First-principles data

Q: What does r²SCAN give for Y₃AlO₆ (space group P2₁/c)?
A: The net magnetic moment is 0.00 μB/atom.